Compound & Space group & Case & Functional & Remark & Result & measured \\
\hline
CuPt$_3$ & Cmmm & - & PBEsol & - & resistivity ρ at 300 K 5.5 μΩ cm & - \\
thortveitite-type Ca2As2O7 & C2/m & - & r2SCAN & - & crystallographic density D$_x$ 3.585 g/cm^3; avg. NN distance r$_{NN}$ 1.793 Å; lattice parameter a 7.064 Å; lattice constant b 9.321 Å; unit-cell edge length c 4.910 Å; interaxial angle β in the conventional cell 101.5 ° & - \\
Hf$_2$MnRh & P4/mmm & - & PET-OMat-S (machine-learned potential) & - & lowest q = 0 optical phonon frequency ν$_{opt}$ (minus sign if imaginary) 82.77 1/cm & - \\
K$_2$PbS$_3$SeTh & Pm & - & PBEsol & - & incompressibility 38 GPa & - \\
AlNaPo$_2$ & I4/mcm & - & PBEsol & - & ΔH$_f$ -0.44 eV atom⁻¹ & - \\
C$_6$MgN$_6$O$_6$Sr$_2$ & R$\bar{3}$ & - & HISS & - & volume 10.5 Å³ per atom & - \\
CdHg4STe4 & Imm2 & - & PBEsol & - & volume 32.4 Å³ per atom & - \\
AlCl2I & C2/m, #12 & - & HSE06+D3 & doubtful: it relaxed to a cell whose proportions differ from the given one's by over 8% & theoretical band-gap energy 4.98 eV & - \\
Cl$_4$KRbTl$_2$ & P2/m & - & r2SCAN0 & - & theoretical band-gap energy 5.49 eV & - \\
Zn5S2SeTe2 & Cm & - & PBEsol & - & volume 23.0 Å³ per atom & - \\
cotunnite-type H$_2$Sr & - & - & WC & - & theoretical minimum direct energy gap 3.696 eV & - \\
Nb2GaC & R3m & - & r2SCAN & doubtful: two programs disagree under PBEsol & unit-cell edge length c 20.57 Å & - \\
TaPd4 & I4/m & - & AM05 & - & DOS near E$_F$ (about ±0.2 eV) 0.833 states/eV per atom & - \\
AgHg2GaS4 & I-42m & - & HSE06 & - & lattice parameter a 5.851 Å; unit-cell edge length c 11.14 Å; crystallographic density D$_x$ 6.157 g/cm^3; avg. NN distance r$_{NN}$ 2.397 Å; shortest Hg–neighbor distance in the first coordination shell 2.559 Å; longest Hg bond length in the first coordination shell 2.559 Å & - \\
HfSeH2 & R3m & - & BLYP & - & elastic modulus C$_{13}$ 35.04 GPa; elastic modulus C$_{33}$ 178.1 GPa; elastic modulus C$_{44}$ 47.76 GPa; ν (Hill average) 0.238; longitudinal sound speed in the polycrystalline material 4.555 km s⁻¹; polycrystalline transverse sound velocity 2.670 km s⁻¹ & - \\
HRbS & P2$_1$/m & -1.5% (010) biaxial strain & HSE06 & - & theoretical minimum direct energy gap 4.286 eV & - \\
In$_3$O$_6$Y & R3 & - & PBEsol & without LO-TO splitting & highest Γ-point phonon frequency 584 1/cm & - \\
PtRh$_2$V & Ama2 & - & vdW-DF-cx & doubtful: it includes the strain energy of another functional's geometry & ΔH$_f$ -0.45 eV atom⁻¹ & - \\
In$_2$N$_4$SnZn & I$\bar{4}$2m & - & HSE06 & - & crystallographic density D$_x$ 6.737 g/cm^3; avg. NN distance r$_{NN}$ 2.089 Å; lattice parameter a 4.871 Å; unit-cell edge length c 9.760 Å; mean distance between the tin site and the 4 closest atoms 2.067 Å & - \\
AlAsBi$_4$In$_4$ & R3m & - & PET-MAD-S 1.6+D3(BJ) (machine-learned potential) & - & ΔH$_f$ -0.07 eV atom⁻¹ & - \\
In2S2Se & Imm2 & - & LDA & doubtful: the gap is so narrow that the bands may be crossed or inverted & theoretical band-gap energy 0.04 eV & - \\
PtSeTe & C2/m & applied [010]–[001] shear of +0.75% & r2SCAN+D3(BJ) & - & avg. NN distance r$_{NN}$ 2.575 Å; shortest Pt–neighbor distance in the first coordination shell 2.522 Å; longest Pt bond length in the first coordination shell 2.684 Å & - \\
InAl5P6 & C222 & - & PET-OMat-S+D3(BJ) (machine-learned potential) & - & Debye temperature from elastic constants 470.6 K & - \\
GeLi$_2$S$_2$Se$_2$Sr & Fmm2 & - & HSE06 & without LO-TO splitting & highest Γ-point phonon frequency 400 1/cm & - \\
AgCu$_2$PS$_4$ & Pmn2$_1$ & uniaxial [010] strain of +0.8% & PET-MAD-S 1.6+D3(BJ) (machine-learned potential) & - & energy relative to the unstrained structure 0.220 meV/atom; uniaxial tensile stress (negative in compression) 0.505 GPa & - \\
S$_3$Se$_5$Sn$_4$ & Cm & - & HSE06 & - & crystallographic density D$_x$ 5.182 g/cm^3; avg. NN distance r$_{NN}$ 2.630 Å; lattice parameter a 13.12 Å; lattice constant b 7.516 Å; unit-cell edge length c 7.690 Å; interaxial angle β in the conventional cell 125.3 ° & - \\
Zr3S5Se & Cm & - & TASK & - & theoretical band-gap energy 1.51 eV & - \\
F$_6$MgZn$_2$ & P$\bar{3}$1m & P = 4 GPa & PBEsol & - & theoretical minimum direct energy gap 4.867 eV & - \\
NiRu$_5$ & P4/mmm & - & r2SCAN & - & ΔH$_f$ 0.15 eV atom⁻¹ & - \\
Be2CdZn2Te5 & R3m & - & DD-r2SCANH & - & theoretical minimum direct energy gap 2.682 eV & - \\
Na$_2$O$_4$Te & I4/mmm & - & PBEsol & - & ΔH$_f$ -1.36 eV atom⁻¹ & Na2O4Te (phase not stated): formation enthalpy = -1270.7 kJ/mol (298 K) \\
L12 Au$_3$Pt & Pm$\bar{3}$m & - & BEEF-vdW & - & DOS near E$_F$ (about ±0.2 eV) 0.473 states/eV per atom; mean carrier speed at the Fermi energy 6.766 10⁵ m/s; ħω_p (directional average) 6.625 eV; orientation-averaged ρλ product 10.21 10⁻¹⁶ Ω m² & - \\